r2SCAN+rVV10 run on BaLa2S4 (space group I-42d) finished: E_f = -2.52 eV atom⁻¹
r2SCAN run on HfTaO3N (space group P21) finished: E_f = -2.94 eV atom⁻¹
r2SCAN+U+rVV10 run on K2NaVBr6 (space group Fm-3m) finished: E_f = -1.54 eV atom⁻¹
r2SCAN run on PbY2NpO8 (space group Cmmm) finished: E_f = -2.86 eV atom⁻¹
r2SCAN run on BaSrBiSbO6 (space group R3) finished: E_f = -2.22 eV atom⁻¹
r2SCAN+U run on KPuO(AsO4) (space group C2/c) finished: E_f = -2.44 eV atom⁻¹
r2SCAN run on Ca2ZnIn8 (space group P4/mmm) finished: E_f = -0.30 eV atom⁻¹
r2SCAN run on IrPt3 (space group P4/nmm) finished: E_f = 0.01 eV atom⁻¹
r2SCAN+U run on thortveitite-type nickel pyroarsenate finished: E_f = -1.38 eV atom⁻¹
r2SCAN run on Na2Li3CuO4 (space group C2/m) finished: E_f = -1.54 eV atom⁻¹
r2SCAN+rVV10 run on Li2BaGeTe3S (space group Cm) finished: E_f = -1.11 eV atom⁻¹
r2SCAN run on RbHgRu2O8 (space group C2/m) finished: E_f = -0.92 eV atom⁻¹
r2SCAN run on Ni3Zn (space group Cmmm) finished: E_f = -0.10 eV atom⁻¹
r2SCAN+U run on TlFeF4 (space group C2/c) finished: E_f = -2.45 eV atom⁻¹
r2SCAN run on BaSr(CN2)Cl2 (space group Cm) finished: E_f = -1.82 eV atom⁻¹
r2SCAN+rVV10 run on RbGeBrF2 (space group P21/m) finished: E_f = -2.16 eV atom⁻¹